Computed values

Calculations on langasite-type Sr<sub>3</sub>Fe<sub>3</sub>NbSi<sub>2</sub>O<sub>14</sub> with r2SCAN+U yield a rigidity modulus of 35.9 GPa, a Young modulus of 95.9 GPa, a ν of 0.33, a crystal density of 4.33 g/cc, a bulk modulus of elasticity of 94.8 GPa and an A<sub>U</sub> of 0.62.
With r2SCAN meta-GGA, we obtain for orthorhombic Ba<sub>2</sub>RhIrN<sub>2</sub> (space group Pmmm, no. 47) a rigidity modulus of 45.5 GPa, a Young modulus of 119 GPa, a ν of 0.31, a crystal density of 8.01 g/cc, a bulk modulus of elasticity of 98.9 GPa and an A<sub>U</sub> of 2.7.
With r2SCAN meta-GGA, we obtain for tetragonal VMnIr<sub>6</sub> (space group P4/mmm, no. 123) a rigidity modulus of 200 GPa, a Young modulus of 495 GPa, a ν of 0.24, a crystal density of 18.8 g/cc, a bulk modulus of elasticity of 315 GPa and an A<sub>U</sub> of 0.40.
With r2SCAN+U, we obtain for trigonal InMoO<sub>4</sub> (space group P-3m1, no. 164) a rigidity modulus of 17.0 GPa, a Young modulus of 44.6 GPa, a ν of 0.31, a crystal density of 4.20 g/cc, a bulk modulus of elasticity of 33.8 GPa and an A<sub>U</sub> of 1.0.
Calculations on tetragonal Rh<sub>2</sub>InGa (space group P4/mmm, no. 123) with r2SCAN meta-GGA yield a rigidity modulus of 74.8 GPa, a Young modulus of 198 GPa, a ν of 0.32, a crystal density of 10.8 g/cc, a bulk modulus of elasticity of 188 GPa and an A<sub>U</sub> of 0.42.
Calculations on monoclinic HfZrTiPd<sub>4</sub>As<sub>4</sub> (space group Pm, no. 6) with r2SCAN meta-GGA yield a rigidity modulus of 53.7 GPa, a Young modulus of 142 GPa, a ν of 0.33, a crystal density of 8.91 g/cc, a bulk modulus of elasticity of 134 GPa and an A<sub>U</sub> of 0.24.
Calculations on PtCuGa (space group P3m1) with r2SCAN meta-GGA yield a rigidity modulus of 39.2 GPa, a Young modulus of 108 GPa, a ν of 0.37, a crystal density of 13.1 g/cc, a bulk modulus of elasticity of 137 GPa and an A<sub>U</sub> of 11.
Calculations on rhombohedral GaCr(BO<sub>3</sub>)<sub>2</sub> (space group R-3, no. 148) with r2SCAN+U yield a rigidity modulus of 122 GPa, a Young modulus of 308 GPa, a ν of 0.26, a crystal density of 4.61 g/cc, a bulk modulus of elasticity of 208 GPa and an A<sub>U</sub> of 0.58.
With r2SCAN meta-GGA, we obtain for monoclinic Y<sub>4</sub>C<sub>7</sub> (space group P2<sub>1</sub>/c, no. 14) a rigidity modulus of 65.9 GPa, a Young modulus of 167 GPa, a ν of 0.26, a crystal density of 4.59 g/cc, a bulk modulus of elasticity of 117 GPa and an A<sub>U</sub> of 0.10.
As measured, Mo3S4 (R-3) has a density of 5.2 g/cm³ (X-ray density from lattice parameters). With r2SCAN meta-GGA, we obtain for Mo3S4 (space group P-1) a rigidity modulus of 83.4 GPa, a Young modulus of 205 GPa, a ν of 0.23, a crystal density of 6.07 g/cc, a bulk modulus of elasticity of 125 GPa and an A<sub>U</sub> of 0.33.
With r2SCAN meta-GGA, we obtain for monoclinic Sr<sub>4</sub>O(SeO<sub>3</sub>)Se<sub>2</sub> (space group Pm, no. 6) a rigidity modulus of 22.0 GPa, a Young modulus of 57.6 GPa, a ν of 0.31, a crystal density of 4.44 g/cc, a bulk modulus of elasticity of 50.2 GPa and an A<sub>U</sub> of 0.86.
Calculations on rhombohedral Y<sub>2</sub>RuZn<sub>16</sub> (space group R3m, no. 160) with r2SCAN meta-GGA yield a rigidity modulus of 51.3 GPa, a Young modulus of 131 GPa, a ν of 0.28, a crystal density of 7.50 g/cc, a bulk modulus of elasticity of 98.6 GPa and an A<sub>U</sub> of 0.08.
With r2SCAN meta-GGA, we obtain for orthorhombic Sr<sub>2</sub>NbO<sub>3</sub>N (space group Cmcm, no. 63) a rigidity modulus of 72.4 GPa, a Young modulus of 184 GPa, a ν of 0.27, a crystal density of 5.29 g/cc, a bulk modulus of elasticity of 132 GPa and an A<sub>U</sub> of 0.13.
Calculations on orthorhombic Sr<sub>12</sub>Zn<sub>5</sub>In (space group Immm, no. 71) with r2SCAN meta-GGA yield a rigidity modulus of 11.8 GPa, a Young modulus of 29.4 GPa, a ν of 0.25, a crystal density of 3.58 g/cc, a bulk modulus of elasticity of 19.5 GPa and an A<sub>U</sub> of 0.04.
Calculations on monoclinic Sc<sub>3</sub>HfTi<sub>2</sub>N<sub>6</sub> (space group C2/m, no. 12) with r2SCAN meta-GGA yield a rigidity modulus of 187 GPa, a Young modulus of 448 GPa, a ν of 0.20, a crystal density of 6.36 g/cc, a bulk modulus of elasticity of 248 GPa and an A<sub>U</sub> of 0.00.
With r2SCAN meta-GGA, we obtain for orthorhombic Rh<sub>2</sub>SnBi (space group Pmc2<sub>1</sub>, no. 26) a rigidity modulus of 53.9 GPa, a Young modulus of 142 GPa, a ν of 0.32, a crystal density of 11.3 g/cc, a bulk modulus of elasticity of 123 GPa and an A<sub>U</sub> of 0.92.
Calculations on tetragonal Ba<sub>2</sub>CaPd<sub>3</sub>Sb<sub>4</sub> (space group P-4m2, no. 115) with r2SCAN+rVV10 yield a rigidity modulus of 23.2 GPa, a Young modulus of 62.4 GPa, a ν of 0.34, a crystal density of 7.06 g/cc, a bulk modulus of elasticity of 66.5 GPa and an A<sub>U</sub> of 0.11.
With r2SCAN meta-GGA, we obtain for cubic MgZn<sub>7</sub>Se<sub>8</sub> (space group F-43m, no. 216) a rigidity modulus of 27.6 GPa, a Young modulus of 72.3 GPa, a ν of 0.31, a crystal density of 4.99 g/cc, a bulk modulus of elasticity of 62.8 GPa and an A<sub>U</sub> of 0.83.
Calculations on PdPt2AgB (space group P4/mmm) with r2SCAN meta-GGA yield a rigidity modulus of 51.2 GPa, a Young modulus of 141 GPa, a ν of 0.37, a crystal density of 14 g/cc, a bulk modulus of elasticity of 186 GPa and an A<sub>U</sub> of 2.5.
With r2SCAN meta-GGA, we obtain for tetragonal ZrCd (space group P4/nmm, no. 129) a rigidity modulus of 33.8 GPa, a Young modulus of 89.8 GPa, a ν of 0.33, a crystal density of 7.75 g/cc, a bulk modulus of elasticity of 86.8 GPa and an A<sub>U</sub> of 1.0.
With r2SCAN meta-GGA, we obtain for BaAg2SiS4 (space group I222) a rigidity modulus of 18.5 GPa, a Young modulus of 48.7 GPa, a ν of 0.32, a crystal density of 4.56 g/cc, a bulk modulus of elasticity of 40.9 GPa and an A<sub>U</sub> of 0.96.
Calculations on rhombohedral Nb<sub>2</sub>O<sub>3</sub>F<sub>3</sub> (space group R-3m, no. 166) with r2SCAN meta-GGA yield a rigidity modulus of 65.7 GPa, a Young modulus of 173 GPa, a ν of 0.32, a crystal density of 3.87 g/cc, a bulk modulus of elasticity of 155 GPa and an A<sub>U</sub> of 3.8.
With r2SCAN meta-GGA, we obtain for SrGe(BO3)2 (space group R-3) a rigidity modulus of 62.8 GPa, a Young modulus of 163 GPa, a ν of 0.29, a crystal density of 4.26 g/cc, a bulk modulus of elasticity of 122 GPa and an A<sub>U</sub> of 2.3.
With r2SCAN meta-GGA, we obtain for NaEuGeO4 (space group Pnma) a rigidity modulus of 40.7 GPa, a Young modulus of 106 GPa, a ν of 0.30, a crystal density of 5.16 g/cc, a bulk modulus of elasticity of 88.5 GPa and an A<sub>U</sub> of 0.03.